Simulation summary

ZrMo2SiC4 (P3m1), +1% biaxial strain in the (10-10) plane, other dimensions held; PET-OMat-S (machine-learned potential); elastic strain energy 3.136 meV/atom; mean biaxial stress (tension positive) 3.790 GPa
tetragonal perovskite TiPbO3, +1% biaxial strain in the (110) plane; r²SCAN; elastic strain energy 1.545 meV/atom; mean biaxial stress (tension positive) 1.838 GPa
Au (Fm-3m, No. 225), +3% uniaxial strain along [001]; GGA-PBEsol (remark: doubtful: the k-mesh, or the interpolation on it, may be too coarse); elastic strain energy 0.959 meV/atom
GaAg2BSSe3 (P1, No. 1), +1% biaxial strain in the (001) plane; PBEsol+D3(BJ); elastic strain energy 0.783 meV/atom; mean biaxial stress (tension positive) 0.652 GPa
ordered WSe0.25Te1.75 (Cm, No. 8), -1.6% uniaxial strain along [001]; r2SCAN+rVV10; elastic strain energy 2.861 meV/atom; uniaxial stress (tension positive) -2.306 GPa
FrBiBr6 (R-3), +2.25% biaxial strain in the (11-20) plane, other dimensions held; mBEEF; elastic strain energy 1.572 meV/atom; mean biaxial stress (tension positive) 0.439 GPa
ordered In0.5Ga0.5S (R3m, No. 160), -0.5% uniaxial strain along [0001]; r2SCAN+D3(BJ); elastic strain energy 0.062 meV/atom; uniaxial stress (tension positive) -0.162 GPa
Hg3MgS2Te2 (R3m, No. 160), -2% biaxial strain in the (0001) plane; GGA-PBEsol; elastic strain energy 5.788 meV/atom; mean biaxial stress (tension positive) -1.593 GPa
L21 FeCo2Si, -3.6% uniaxial strain along [001]; MACE-MPA-0 (machine-learned potential); elastic strain energy 5.494 meV/atom; uniaxial stress (tension positive) -4.878 GPa
LuLaO3 (Pnma, No. 62), -1% uniaxial strain along [100]; r²SCAN; elastic strain energy 0.903 meV/atom; uniaxial stress (tension positive) -1.971 GPa
AuTiZr2 (P4/mmm, No. 123), -0.8% biaxial strain in the (100) plane; EAM (force field); elastic strain energy 1.241 meV/atom; mean biaxial stress (tension positive) -1.186 GPa
InS (Pnnm, No. 58), +1% biaxial strain in the (100) plane, other dimensions held; PET-OMat-S (machine-learned potential) (remark: doubtful: a control may not isolate what it is meant to, or may not be quite as described); elastic strain energy 0.904 meV/atom; mean biaxial stress (tension positive) 0.604 GPa